CdZn5Se4Te2 (P31m), +1.6% biaxial strain in the (0001) plane, other dimensions held
functional: r2SCAN
calculated band gap: 1.4 eV

chalcopyrite copper gallium telluride, +3% strain along the [100] axis, no transverse cell relaxation
functional: GLLB-SC
calculated band gap: 0.8 eV
expt.: unstrained CuGaTe2 (chalcopyrite, I-42d): band gap = 1.2 eV (300 K)